First-principles data

At the DFT-HSE06 level, Be<sub>3</sub>Cd<sub>3</sub>SSe<sub>5</sub> (#8) shows a mean distance from the Be site to its 4 nearest neighbours of 2.296 Å.
At the DFT-HSE06 level, Zn<sub>2</sub>CdBeTeSe<sub>3</sub> (#6) shows a mean distance from the Be site to its 4 nearest neighbours of 2.395 Å.
According to DFT-PBEsol, BeCdMg<sub>3</sub>SeTe<sub>4</sub> (#8) has a mean distance from the Be site to its 4 nearest neighbours of 2.437 Å.